amorphous Si3N4 with 4.3 NH2 and 4.3 NH per nm², reaction N-H* + Ru(EtCp)(dmpd) → N-Ru(EtCp)* + Hdmpd (Ru(EtCp)(dmpd) = (2,4-dimethylpentadienyl)(ethylcyclopentadienyl)ruthenium) at a full inhibitor layer of acetylacetone (enol) (bound by Hacac + NH2* → C5H7O2* + NH3; 3.4 per nm²), less one molecule per cell,, 1.16 nm² cell
functional: HSE06-D3(BJ)//r2SCAN+rVV10
remark: not checked against measurements; its edge-sharing tetrahedra may be unusually reactive; one patch of a glass that a learned potential made; the slab has a lower form
reaction energy to the adsorbed products, relative to the separated reactants: 2.23 eV

bare Ru(0001), reaction SiH3(NiPr2) → SiH3* + NiPr2* (SiH3(NiPr2) = (diisopropylamino)silane), 1.01 nm² cell
functional: RPBE//r2SCAN+rVV10
remark: not checked against measurements
reaction energy to the adsorbed products, relative to the separated reactants: -1.13 eV